First-principles data

r²SCAN+rVV10 predicts that cubic NbC(100)/B2 ErMg(110) has a work of separation (WoS) of 2.69 J/m^2, a minimum interfacial distance of 2.26 Å and a contact potential difference of -0.0809 eV.